Simulation summary

Formula; Case; Method; Remark; Result
pristine Rh(111); ordered monolayer of the phosphonic acid C11H25O3P (R-PO(OH)2 → RPO3H* + ½ H2, R = undecyl), 1-molecule cell, 3.22 molecules/nm²; rev-vdW-DF2; "this kind of calculation missed its lab check; such changes were mostly too negative"; ΔΦ -1.31 eV
uncoated rutile-phase SnO2(110); ordered monolayer of the phosphonic acid C6H6F9O3P (R-PO(OH)2 → RPO3H* + H*, R = 1H,1H,2H,2H-perfluorohexyl, H* on a surface anion), 2-molecule cell, 3.11 molecules/nm²; r²SCAN+rVV10 on rev-vdW-DF2 geometries; "this kind of calculation missed its lab check; sensitive to the slab's thickness; such changes were mostly too negative; a proton has passed between the heads, so the equation gives their average form"; coating-induced work function change Δφ from the vacuum level shift under flat-band conditions 0.10 eV
bare MgO(100); ordered monolayer of the sulfonic acid C4H10O3S (R-SO3H → RSO3* + H*, R = butyl, H* on a surface anion), 3.79 molecules per nm², 1 per cell; r²SCAN+rVV10 on rev-vdW-DF2 geometries; "this kind of calculation missed its lab check; such changes were mostly too negative"; coating-induced work function change Δφ from the vacuum level shift under flat-band conditions 2.01 eV